First-principles data

lanthanum iridium phosphide (LaIrP) [I4_1md, No. 109] | r²SCAN (remark: metallic, and in good metals electrons carry most of the heat) | electronic contribution to the thermal conductivity at 300 K (Wiedemann–Franz law) 7.3 W m⁻¹ K⁻¹ | Pugh's ductility index (B/G) 3.03 | longitudinal wave velocity 4.52 km s⁻¹ | S-wave velocity VS 2.17 km s⁻¹ | Debye-averaged speed of sound 2.44 km s⁻¹ | Debye temperature (ΘD) 264 K | minimum lattice thermal conductivity 0.66 W m⁻¹ K⁻¹
Ca-Ni-In compound CaNiIn2 [Cmcm, No. 63] | r²SCAN (remark: metallic, and in good metals electrons carry most of the heat) | electronic contribution to the thermal conductivity at 300 K (Wiedemann–Franz law) 49 W m⁻¹ K⁻¹ | Pugh's ductility index (B/G) 1.83 | longitudinal wave velocity 4.15 km s⁻¹ | S-wave velocity VS 2.33 km s⁻¹ | Debye-averaged speed of sound 2.59 km s⁻¹ | Debye temperature (ΘD) 278 K | minimum lattice thermal conductivity 0.64 W m⁻¹ K⁻¹
Ca-Ir-Cu compound CaIrCu [Imma, No. 74] | r²SCAN (remark: metallic, and in good metals electrons carry most of the heat) | electronic contribution to the thermal conductivity at 300 K (Wiedemann–Franz law) 12 W m⁻¹ K⁻¹ | Pugh's ductility index (B/G) 2.39 | longitudinal wave velocity 4.46 km s⁻¹ | S-wave velocity VS 2.31 km s⁻¹ | Debye-averaged speed of sound 2.59 km s⁻¹ | Debye temperature (ΘD) 299 K | minimum lattice thermal conductivity 0.76 W m⁻¹ K⁻¹
Sr-Cu-Al compound SrCu2Al [P6_3/mmc, No. 194] | r²SCAN (remark: metallic, and in good metals electrons carry most of the heat) | electronic contribution to the thermal conductivity at 300 K (Wiedemann–Franz law) 70 W m⁻¹ K⁻¹ | Pugh's ductility index (B/G) 1.94 | longitudinal wave velocity 4.57 km s⁻¹ | S-wave velocity VS 2.53 km s⁻¹ | Debye-averaged speed of sound 2.82 km s⁻¹ | Debye temperature (ΘD) 303 K | minimum lattice thermal conductivity 0.70 W m⁻¹ K⁻¹
titanium tantalum boride (Ti2TaB6) [P6/mmm, No. 191] | r²SCAN (remark: metallic, and in good metals electrons carry most of the heat) | electronic contribution to the thermal conductivity at 300 K (Wiedemann–Franz law) 140 W m⁻¹ K⁻¹ | Pugh's ductility index (B/G) 1.09 | longitudinal wave velocity 9.29 km s⁻¹ | S-wave velocity VS 5.97 km s⁻¹ | Debye-averaged speed of sound 6.56 km s⁻¹ | Debye temperature (ΘD) 949 K | minimum lattice thermal conductivity 2.8 W m⁻¹ K⁻¹
Sr-Pd-Au-Al compound Sr2PdAu3Al4 [P-4m2, No. 115] | r²SCAN (remark: metallic, and in good metals electrons carry most of the heat) | electronic contribution to the thermal conductivity at 300 K (Wiedemann–Franz law) 29 W m⁻¹ K⁻¹ | Pugh's ductility index (B/G) 2.92 | longitudinal wave velocity 3.95 km s⁻¹ | S-wave velocity VS 1.91 km s⁻¹ | Debye-averaged speed of sound 2.15 km s⁻¹ | Debye temperature (ΘD) 232 K | minimum lattice thermal conductivity 0.57 W m⁻¹ K⁻¹
TaW3B4 [Pmm2] | r²SCAN (remark: metallic, and in good metals electrons carry most of the heat) | electronic contribution to the thermal conductivity at 300 K (Wiedemann–Franz law) 54 W m⁻¹ K⁻¹ | Pugh's ductility index (B/G) 1.63 | longitudinal wave velocity 6.40 km s⁻¹ | S-wave velocity VS 3.72 km s⁻¹ | Debye-averaged speed of sound 4.12 km s⁻¹ | Debye temperature (ΘD) 560 K | minimum lattice thermal conductivity 1.6 W m⁻¹ K⁻¹
magnesium boride (Mg2B) [P-3m1, No. 164] | r²SCAN (remark: metallic, and in good metals electrons carry most of the heat) | electronic contribution to the thermal conductivity at 300 K (Wiedemann–Franz law) 120 W m⁻¹ K⁻¹ | Pugh's ductility index (B/G) 1.52 | longitudinal wave velocity 7.89 km s⁻¹ | S-wave velocity VS 4.67 km s⁻¹ | Debye-averaged speed of sound 5.17 km s⁻¹ | Debye temperature (ΘD) 614 K | minimum lattice thermal conductivity 1.5 W m⁻¹ K⁻¹